Calculated properties

When a SrTiO3–BaZrO3 perovskite superlattice with (111) orientation (period of 2 + 2 cation planes, relaxed to zero stress) is calculated with LDA (remark: not checked against measurements), the excess energy over a mechanical mixture of 0.5 perovskite SrTiO3 and 0.5 perovskite BaZrO3 is 153.8 meV per formula unit.